Calculated properties

r2SCAN predicts that the 99Ru Mössbauer spectrum of Cr2Ru5Ir [Amm2] has a mean isomer shift against Ru metal of 0.02 mm/s.

r2SCAN gives the 99Ru Mössbauer spectrum of Sc5Ru4Ge [P4/mmm] a mean isomer shift against Ru metal of -0.13 mm/s.

r2SCAN gives the 99Ru Mössbauer spectrum of Ca2Ru5Ga9 [I4/mmm] a mean isomer shift against Ru metal of -0.56 mm/s.

r2SCAN predicts that the 99Ru Mössbauer spectrum of ScV4Ru5 [P4/mmm] has a mean isomer shift against Ru metal of 0.05 mm/s.

r2SCAN gives the 99Ru Mössbauer spectrum of Nb5NiRu6 [Immm] a mean isomer shift against Ru metal of -0.02 mm/s.

r2SCAN predicts that the 99Ru Mössbauer spectrum of La2Ru12Si7 [P-6] has a mean isomer shift against Ru metal of -0.29 mm/s.

r2SCAN predicts that the 99Ru Mössbauer spectrum of V2Ni3Ru3 [Pmmm] has a mean isomer shift against Ru metal of 0.09 mm/s.

r2SCAN predicts that the 99Ru Mössbauer spectrum of Ru4Al3B2 [P4/mmm] has a mean isomer shift against Ru metal of -0.37 mm/s.